Computed values

r2SCAN+rVV10 gives La6In2ON (space group Fm-3m) a nearest-neighbour bond length d(La–N) of 2.52 angstrom, a nearest-neighbour bond length d(La–O) of 2.56 angstrom and a nearest-neighbour bond length d(La–In) of 3.60 angstrom.

r2SCAN meta-GGA predicts that Ni5Cu7 (space group Cmmm) has a nearest-neighbour bond length d(Ni–Cu) of 2.46 angstrom, a distance between nearest copper atoms of 2.47 angstrom and a distance between nearest nickel atoms of 2.48 angstrom.

r2SCAN+rVV10 predicts that C$_{13}$H$_{12}$Cl$_2$N$_4$OS (space group No. 2) has a nearest-neighbour bond length d(H–O) of 0.98 angstrom, a nearest-neighbour bond length d(C–H) of 1.08 angstrom, a nearest-neighbour bond length d(C–N) of 1.29 angstrom, a distance between nearest nitrogen atoms of 1.37 angstrom, a distance between nearest carbon atoms of 1.38 angstrom and a nearest-neighbour bond length d(C–Cl) of 1.73 angstrom.

r2SCAN meta-GGA gives Sr2Pt2Ag (space group C2/c) a distance between nearest platinum atoms of 2.67 angstrom, a nearest-neighbour bond length d(Pt–Ag) of 2.76 angstrom and a nearest-neighbour bond length d(Sr–Pt) of 3.10 angstrom.